Simulation summary

thermal-mode ALD of CoSi, step 1 CoH(PF3)4, step 2 SiHCl3, step 3 H2, on the CoSi(100) growth surface with both Co and Si in the terminating layer (doses: 10 Pa for 2 s then 100 Pa for 10 s then 100 Pa for 10 s, with 5 s purges) was studied in a mean-field microkinetic model on rev-vdW-DF2 (worse than guessing on published processes) (remark: this model missed its lab check; growth from the precursor alone may be false; no growth of CoSi; that may be false, as this functional puts deposition too far uphill), where its net Co GPC at 200 °C equals 0.00 atoms/nm², its net Si GPC at 200 °C equals 0.00 atoms/nm², its net Co GPC at 300 °C equals 0.00 atoms/nm² and its net Si GPC at 300 °C equals 0.00 atoms/nm².
Within a mean-field microkinetic model on r2SCAN+rVV10//rev-vdW-DF2 (worse than guessing on published processes), thermally activated (plasma-free) ALD of CoSi2 on CoSi2(111) with Si termination, exposures in the order Co(CO)3(NO), Si2Cl6, H2 (doses: 10 Pa for 2 s then 100 Pa for 10 s then 100 Pa for 10 s, with 5 s purges) (remark: this model missed its lab check; the model has no sink for the precursor's carbon, so any that stays limits growth; no growth of CoSi2, with solid SiO2 favoured; that may be false, as this functional puts deposition too far uphill) is found to have a net Co GPC at 100 °C of 0.00 atoms/nm² and a net Si GPC at 100 °C of 0.00 atoms/nm².